Simulation summary

According to PET-OMAD-S (machine-learned potential), monoclinic Al2B3N5 (C2) (+3% biaxial strain in the (001) plane) has an E(ε) − E(0) of 22.83 meV atom⁻¹ and a ⟨σ_∥⟩ (tension positive) of 15.51 GPa.

According to DFT (PBE), monoclinic Hf3Si8Ta5 (Pm) has an avg. NN distance at the Ta site (7 neighbors) of 2.677 Å.

According to PET-OMat-S+D3(BJ) (machine-learned potential), trigonal CuILuN (P3m1) has an elastic tensor component C44 of 28.69 GPa.

According to r2SCAN meta-GGA, hexagonal As6Nb5 (P63/mcm) has a volume per atom of 19 Å³/atom.